Calculated properties

| crystal | symmetry | theory | remark | heat of formation [eV per atom] |
|---|---|---|---|---|
| Au2In | I4/mcm | SevenNet-0 (machine-learned potential) | - | -0.17 |
| CsRb3I8 | Cm | r²SCAN | - | -1.33 |
| AgHfPO$_5$ | C2/c | HSE | - | -2.54 |
| RbNa2AgS2 | Pnnm | GGA-PBEsol | - | -0.83 |
| Hf$_2$CrN | Immm | r²SCAN | doubtful: the run may have ended in a false, metastable or unconverged electronic or spin state | -0.70 |
| Au5InAl4 | P4/mmm | HSE | - | -0.22 |
| Mn$_2$IrB$_2$ | Cmmm | GGA-PBEsol | - | -0.39 |
| Cu$_7$AgP$_4$ | P$\bar{4}$3m | GGA-PBEsol | - | -0.05 |
| Au$_5$Li | P4/mmm | GGA-PBEsol | - | -0.17 |
| IrAgIn$_2$ | Pmmm | BLYP | doubtful: it includes the strain energy of another functional's geometry | 0.19 |
| TiV$_2$C$_2$ | R$\bar{3}$m | SG4 | - | -0.69 |
| CaIrGaAl | R3m | GGA-PBEsol | - | -0.58 |
| C5N4 | R3c | r²SCAN | doubtful: it includes the strain energy of another functional's geometry | 0.69 |
| TiFeIrIn | F-43m | RPA@r2SCAN | - | -0.39 |
| InVO$_4$-V | - | RPA@r2SCAN | doubtful: it includes the strain energy of another functional's geometry | -2.12 |
| BaBi$_2$S$_3$O$_3$ | Cm | HSE | - | -0.82 |
| Ba$_2$HFCl$_2$ | P$\bar{4}$m2 | PET-MAD-S 1.6+D3(BJ) (machine-learned potential) | - | -2.83 |
| MgCdSe$_2$ | I$\bar{4}$2d | LDA | - | -0.89 |
| MgLaNi$_2$Sb$_2$ | P$\bar{3}$m1 | RPA@r2SCAN | - | -0.70 |
| TiIn$_4$N$_5$ | I$\bar{4}$m2 | vdW-DF | - | -0.33 |
| BaLu$_2$O$_3$ | P$\bar{3}$m1 | AM05 | - | -2.81 |
| HgPbS | P3m1 | LDA | - | -0.33 |
| TiCuAu | I4mm | rev-vdW-DF2 | doubtful: it includes the strain energy of another functional's geometry | -0.31 |
| LaIrP | I41md | optB88-vdW | - | -1.21 |